DFT results

Task: estimate the LAK result for Sc$_2$InN$_3$ (space group P$\bar{3}$m1, #164) (remark: doubtful: it includes the strain energy of another functional's geometry).
Answer: total energy with respect to the C2/m configuration with 50% unlike-atom pairs -10.08 meV per atom

Task: estimate the MACE-MPA-0 (machine-learned potential) result for Mg$_2$ZnO$_3$ (space group C2/m, #12).
Answer: total energy with respect to the C2/m configuration with 50% unlike-atom pairs 6.520 meV per atom

Task: estimate the DFT (r2SCAN) result for Ta2Nb4C3 (space group Cm) (remark: doubtful: it includes the strain energy of another functional's geometry).
Answer: total energy with respect to the C2/m configuration with 50% unlike-atom pairs -0.484 meV per atom

Task: estimate the PET-MAD-S 1.6 (machine-learned potential) result for AlSc$_2$N$_3$ (space group C2/m, #12) (C2/m order with 44% unlike pairs).
Answer: total energy with respect to the C2/m configuration with 50% unlike-atom pairs -33.52 meV per atom